DFT results

Pt_3/1T-SnS2 (monolayer), lowest-energy motif found, surface reactions not excluded / GGA-PBEsol (remark: the same calculation in r2SCAN+rVV10 missed its lab check; it reacts with the surface, and a lower structure may well be missing) / energy released per atom when isolated adatoms aggregate into the cluster (positive if exothermic): 0.63 eV / formation energy per atom relative to the bulk metal: 0.19 eV
amorphous Ga2O3, Ga atom (bonded to 5 O; 3.93 Å from the defect) at an O vacancy holding one H (charge -1; as H on metal; the missing O was bonded to 3 Ga; nearest metals Ga at 1.8 Å, Ga at 1.9 Å, Ga at 2.4 Å, Ga at 3.3 Å and Ga at 3.6 Å) / LAK on r2SCAN geometries (remark: such values missed their lab check; a learned potential made the glass; metals trap two of the electrons, and in HSE06 such forms are almost never as stable as charge +1) / ⁷¹Ga quadrupolar coupling constant C_Q: -13.2 MHz
Si (Fd-3m), V_Si at the 90° Shockley partial dislocation line, Burgers vector 1/6⟨112⟩, line along ⟨110⟩, glide plane (111), core structure: glide set, with the single-period reconstruction, one defect per 15.4 Å of line / HSE06 on r2SCAN geometries (remark: not checked against measurements) / most stable charge state at the dislocation core with the Fermi level at mid-gap: 0.00 e / equilibrium charge state q in the bulk for E_F = E_VBM + E_g/2: 0.00 e / bulk defect level (+2/+1) above E_v: 0.08 eV / bulk defect level (+1/0) above E_v: 0.12 eV / bulk defect level (0/-1) above E_v: 0.79 eV / bulk defect level (-1/-2) above E_v: 0.94 eV
thermal ALD of CoSi2 on Si-terminated CoSi2(111) from Co2(CO)8, then Si2H6, doses: 10 Pa for 2 s then 100 Pa for 10 s, with 5 s purges / a mean-field microkinetic model on RPBE//rev-vdW-DF2 (worse than guessing on published processes) (remark: this model missed its lab check; growth from the precursor alone may be false; the model has no sink for the precursor's carbon, so any that stays limits growth; no growth of CoSi2, with solid SiC favoured; that may be false, as this functional puts deposition too far uphill) / net areal density of Co atoms added per cycle at 100 °C: 0.00 atoms/nm² / net areal density of Si atoms added per cycle at 100 °C: 0.00 atoms/nm² / net areal density of Co atoms added per cycle at 200 °C: 0.00 atoms/nm² / net areal density of Si atoms added per cycle at 200 °C: 0.00 atoms/nm²
amorphous SiO2 with 4.1 Si-CH3 per nm², Hf atom (bonded to 4 Br, and to 2 O of the surface) of intact adsorbed HfBr4, coverage 0.69 per nm² / PBEsol ΔSCF on r2SCAN+rVV10 geometries (remark: not checked against measurements; one small patch, and a learned potential made the glass; less sure for a transition metal in a compound) / Hf 4f7/2 binding energy shift relative to Hf bonded to 4 Br in gas-phase HfBr4: -1.88 eV
Co at the coincidence interface of Rh(111) with Ti-terminated TiN(111), substituting on the most open Rh site, one solute atom per 1.00 nm², matched at 16:13 surface cells, rotated by 13.9°, TiN strained by -0.4% and -0.4% / r²SCAN (remark: not checked against measurements; an idealized interface, with no sites tried inside the TiN) / solute segregation energy, referenced to a substitutional site in bulk Rh (negative values favour segregation): 0.28 eV
gas-phase electron-impact dissociative ionization AlCl(NH2)2 + e⁻ → NH2⁺ + AlCl(NH2) + 2e⁻ / r2SCAN-D4//ωB97X-D3(BJ) (remark: not checked against measurements) / thermodynamic threshold energy at 0 K: 15.39 eV
Ni(acac)2 adsorbed on Si-terminated NiSi2(111), acac: acetylacetonate / detailed balance with unit sticking on r2SCAN+rVV10//rev-vdW-DF2 (remark: the same calculation in rev-vdW-DF2 missed its lab check on binding energies) / log10 of the thermal desorption rate constant k_des in s⁻¹ at 200 °C: -6.9 / log10 of the thermal desorption rate constant k_des in s⁻¹ at 300 °C: -2.5 / log10 of the thermal desorption rate constant k_des in s⁻¹ at 400 °C: 0.6
surface reaction HCOOH(ads) → HCOO(ads) + H(ads) on Ru(0001) precovered with 1.3 ethylcyclopentadienyl groups per nm², surface cell area 1.59 nm² / rev-vdW-DF2 (remark: this method missed its lab check on clean surfaces' barriers; the clean surface's cell may differ in width) / change in transition-state energy from the clean surface, with both energies relative to the gas: -0.08 eV
bare NiAl (110) substrate, Hf atom (bonded to 3 N and 5 C) of intact adsorbed HfCp(NMe2)3, coverage = 1.08/nm2 / r2SCAN ΔSCF on r2SCAN+rVV10 geometries (remark: its lab check passed, but had no case like this; its calibration, in a metal, may not carry over; the hole is probably overscreened in this small cell; a charge-transfer final state, so the main line may lie higher; less sure for a transition metal in a compound) / binding energy E_b of the hafnium 4f7/2 level with respect to the Fermi energy after calibration to one experimental line: 16.38 eV
4H-SiC, germanium incorporated on the carbon sublattice, at the 2b Wyckoff position with 4 Si nearest neighbours, average distance 1.88 Å / DD-RSH-CAM (remark: a charge may not be stable) / charge-state transition level (+2/+1) referenced to the VBM: 0.19 eV / charge-state transition level (+2/+1) under the CBM: 3.15 eV
Ir(111)-(2×2) with 0.25 ML of O in fcc sites, C atom (bonded to O, and to Ir of the surface) of intact adsorbed Mo(CO)6, coverage = 0.98/nm2 / PBEsol ΔSCF on r2SCAN+rVV10 geometries (remark: its lab check passed, but had no case like this; partly dissociated, with a bond stretched by over 18%; at best metastable, as a reacted form is lower; a bond of the surface opens) / binding energy E_b of the carbon 1s level with respect to the Fermi energy after calibration to one experimental line: 286.15 eV
Al0.83Sc0.17N with 16.7% cation-site La doping in the layered-hexagonal (h-BN-type) phase, layers held planar, zero pressure, one Al32Sc8La8N48 SQS / r2SCAN+rVV10 / average Bader charge of Al: 2.49 e / average Bader charge of La: 1.79 e / average Bader charge of Sc: 1.88 e / average Bader charge of N: -2.27 e
hydroxylated monoclinic ZrO2(-111), with 4.5 bridging OH per nm², carrying the product of MoCl5 → MoCl4* + Cl*, reaction MoCl4* + H2 → MoHCl3* + HCl, 1.33 nm² supercell / optB88-vdW//r2SCAN+rVV10 (remark: not checked against measurements; the precursor's own reaction is doubtful; the reference surface relaxed to a lower form) / reaction energy with the products still adsorbed, referenced to the separated reactants: 1.27 eV / reaction energy between isolated reactants and isolated products: 1.61 eV / product desorption energy: 0.33 eV
Rh-site Si at the coincidence interface of RhAl(110) on O-terminated α-quartz SiO2(0001), most open Rh site, solute density 1/1.25 nm⁻², coincidence cell 10:6, twist 0°, ε(SiO2) = 0.9%, -1.1% / r²SCAN (remark: not checked against measurements; an idealized interface, with no sites tried inside the SiO2; the partner has distorted) / solute segregation energy, referenced to a substitutional site in bulk RhAl (negative values favour segregation): -6.48 eV
gaseous Ni(dmap), name: (1-dimethylamino-2-propoxo)nickel / ωB97M-V//ωB97X-D3(BJ) (remark: not checked against measurements; a ground state's spin is unsure) / adiabatic electron affinity EA_ad: 0.26 eV / vertical detachment energy (VDE) of the anion: 0.40 eV